At the r2SCAN molecular dynamics level, the recoil ejection of HfF2 from the surface of m-HfO2(-111) (bare, then O exchanged for 2 F, 0.8/nm²) (collective kick of the HfF2 unit (shared ligands in) along the surface normal, outward, 5 Hf–O and 3 F–Hf bonds to the surface, Hf at −1.23 Å relative to the highest atom, 1.31 nm² cell, 0 K) (remark: not checked against measurements) shows an estimated outward kinetic energy of the ejected HfF2O after a recoil of 21.24 eV of 0.82 eV, an estimated outward kinetic energy of the ejected HfF2O after a recoil of 22.93 eV of 2.20 eV and an estimated outward kinetic energy of the ejected HfF2O after a recoil of 30.61 eV of 8.73 eV.